Simulation summary

Q: What does r2SCAN give for Rh2S3 (rhodium(III) sulfide) (R-3c, No. 167) (at 300 K)?
A: The cubic anharmonicity of the forces at classical thermal amplitudes as a percentage of the harmonic term is 12, the percentage contribution of four-phonon processes to the scattering of heat-carrying phonons is 2 and the percentage of lattice thermal conductivity from wave-like tunnelling is 1.

Q: What does r2SCAN give for Cu2WO4 (P-1) (at 300 K)?
A: The median group speed of heat-carrying modes in the direction of poorest heat conduction is 0.90 km s⁻¹ and the median τph (heat carriers, lowest-κ direction) is 6.6 ps.

Q: What does r²SCAN+U give for Nb2Mn4O9 (P-3c1, No. 165)?
A: The frequency of the highest phonon mode is 757 1/cm, the average phonon frequency ⟨ω⟩ is 330 1/cm, the Debye temperature ΘD based on the mean phonon frequency ⟨ω⟩ is 634 K, the width of the largest phonon bandgap is 0 1/cm, the zero-point vibrational energy is 61.5 meV/atom and the specific heat cv at 298 K is 0.539 J g⁻¹ K⁻¹.

Task: estimate the r2SCAN result for pyrochlore Y2Ti2O7 (Fd-3m) (remark: without LO-TO splitting).
Answer: highest optical phonon frequency at Γ 785 1/cm